DFT results

Formula & System & Theory & Remark & Result \\
\hline
surface reaction CH2CHCC_ads → CHCHCC_ads + H_ads on single-crystal Ru(10-15) & - & harmonic transition-state theory on RPBE//rev-vdW-DF2 & - & log10 of the forward rate constant in s⁻¹ at 200 °C 6.1; log10 of the forward rate constant in s⁻¹ at 300 °C 7.4; log10 of the forward rate constant in s⁻¹ at 400 °C 8.2; log10 of the backward rate constant in site⁻¹ s⁻¹ at 300 °C and unit coverages 7.4 \\
loss of one F atom from adsorbed SiFCH3 to the surface, forming SiCH3* and F*, on Si-terminated TiSi2 (C54) (111) & - & harmonic transition-state theory on optB88-vdW//rev-vdW-DF2 & the same calculation in rev-vdW-DF2 missed its lab check on barriers & log10 of the forward rate constant in s⁻¹ at 200 °C 4.6; log10 of the forward rate constant in s⁻¹ at 300 °C 6.0; log10 of the forward rate constant in s⁻¹ at 400 °C 7.0; log10 of the backward rate constant in site⁻¹ s⁻¹ at 300 °C and unit coverages 8.7 \\
reaction cyclo[CH(SiCl)CHCHCHCH]* → (Cp)* + SiCl* on Si-terminated ZrSi2(021) (axes c < a < b) & - & harmonic transition-state theory on optB88-vdW//rev-vdW-DF2 & the same calculation in rev-vdW-DF2 missed its lab check on barriers & log10 of the forward rate constant in s⁻¹ at 200 °C 11.3; log10 of the forward rate constant in s⁻¹ at 300 °C 11.8; log10 of the forward rate constant in s⁻¹ at 400 °C 12.1; log10 of the backward rate constant in site⁻¹ s⁻¹ at 300 °C and unit coverages 5.6 \\
splitting of CH3C(CH)CH* into co-products CH3CCH* and CH* on the (110) face of molybdenum & - & harmonic transition-state theory on optB88-vdW//rev-vdW-DF2 & the same calculation in rev-vdW-DF2 missed its lab check on barriers & log10 of the forward rate constant in s⁻¹ at 200 °C 9.8; log10 of the forward rate constant in s⁻¹ at 300 °C 10.3; log10 of the forward rate constant in s⁻¹ at 400 °C 10.7; log10 of the backward rate constant in site⁻¹ s⁻¹ at 300 °C and unit coverages 0.1 \\
reaction Mo(CH3C(CH2)(CH3)N)((CH3)3CN)(N(CH3)2)2* → Mo((CH3)3CN)(N(CH3)2)2* + CH3C(CH2)(CH3)N* on Si-terminated tetragonal MoSi2(112) & - & harmonic transition-state theory on RPBE//rev-vdW-DF2 & the barrier may be far too high, as the path may not begin at the reactant's lowest pose & log10 of the forward rate constant in s⁻¹ at 200 °C -9.7; log10 of the forward rate constant in s⁻¹ at 300 °C -5.9; log10 of the forward rate constant in s⁻¹ at 400 °C -3.2 \\
the reaction H2* → 2 H* on Rh(111) precovered with 2.5 acac per nm² & 1.57 nm² cell, acac: acetylacetonate & harmonic transition-state theory on r2SCAN+rVV10//rev-vdW-DF2 & the same calculation in rev-vdW-DF2 missed its lab check on clean surfaces' barriers; the slab's lower magnetic state isn't used & log10 of the forward rate constant in s⁻¹ at 200 °C 13.0; log10 of the forward rate constant in s⁻¹ at 300 °C 13.1; log10 of the forward rate constant in s⁻¹ at 400 °C 13.1; log10 of the backward rate constant in site⁻¹ s⁻¹ at 300 °C and unit coverages 11.6; log10 of the reactive sticking probability at 300 °C, assuming no blocking by the layer 0.0 \\
the reaction CH2CCH2* + O* → CH2CCH* + OH* on Ir(111) & - & harmonic transition-state theory on r2SCAN+rVV10//rev-vdW-DF2 & the same calculation in rev-vdW-DF2 missed its lab check on barriers & log10(k_f/s⁻¹) at 200 °C, per site at unit coverages -1.5; log10(k_f/s⁻¹) at 300 °C, per site at unit coverages 1.1; log10(k_f/s⁻¹) at 400 °C, per site at unit coverages 2.9; log10 of the backward rate constant in site⁻¹ s⁻¹ at 300 °C and unit coverages 1.8 \\
CH3CCH2(ads) → CH3CCH(ads) + H(ads) on Al-terminated θ-phase CuAl2(001) & - & harmonic transition-state theory on RPBE//rev-vdW-DF2 & - & log10 of the forward rate constant in s⁻¹ at 200 °C 2.5; log10 of the forward rate constant in s⁻¹ at 300 °C 4.4; log10 of the forward rate constant in s⁻¹ at 400 °C 5.8; log10 of the backward rate constant in site⁻¹ s⁻¹ at 300 °C and unit coverages 7.0 \\
elementary step AlH(CH3)2F* + RhF5* → Rh(CH3)F5* + AlH(CH3)F* on Al/Rh-terminated RhAl(110) & - & harmonic transition-state theory on r2SCAN+rVV10//rev-vdW-DF2 & the same calculation in rev-vdW-DF2 missed its lab check on barriers; a pose with a barely broken bond is lower; only an estimate, as no saddle converged & log10(k_f/s⁻¹) at 200 °C, per site at unit coverages 2.5; log10(k_f/s⁻¹) at 300 °C, per site at unit coverages 4.2; log10(k_f/s⁻¹) at 400 °C, per site at unit coverages 5.4 \\
the reaction TiBr4* + Al* → TiBr3* + AlBr* on Al-terminated γ-TiAl(110) & - & harmonic transition-state theory on optB88-vdW//rev-vdW-DF2 & the same calculation in rev-vdW-DF2 missed its lab check on barriers & log10(k_f/s⁻¹) at 200 °C, per site at unit coverages 11.4; log10(k_f/s⁻¹) at 300 °C, per site at unit coverages 11.6; log10(k_f/s⁻¹) at 400 °C, per site at unit coverages 11.7; log10 of the backward rate constant in site⁻¹ s⁻¹ at 300 °C and unit coverages 6.5 \\
loss of one H atom from adsorbed AlHCl2 to the surface, forming AlCl2* and H*, on Al-terminated RuAl(100) & - & harmonic transition-state theory on optB88-vdW//rev-vdW-DF2 & the same calculation in rev-vdW-DF2 missed its lab check on barriers & log10 of the forward rate constant in s⁻¹ at 200 °C 2.6; log10 of the forward rate constant in s⁻¹ at 300 °C 4.6; log10 of the forward rate constant in s⁻¹ at 400 °C 6.0; log10 of the backward rate constant in site⁻¹ s⁻¹ at 300 °C and unit coverages 10.9; log10 of the reactive sticking probability at 300 °C 0.0 \\
the reaction Al(CH3CH(CH2)CH3)2Cl* → Al(CH3CH(CH2)CH3)2* + Cl* on Al/Sc-terminated Al3Sc(111) & - & harmonic transition-state theory on optB88-vdW//rev-vdW-DF2 & the same calculation in rev-vdW-DF2 missed its lab check on barriers; no saddle, as the path falls straight to the products & log10 of the forward rate constant in s⁻¹ at 200 °C 10.3; log10 of the forward rate constant in s⁻¹ at 300 °C 10.6; log10 of the forward rate constant in s⁻¹ at 400 °C 10.9; log10 of the backward rate constant in site⁻¹ s⁻¹ at 300 °C and unit coverages 9.6; log10 of the reactive sticking probability at 300 °C 0.0 \\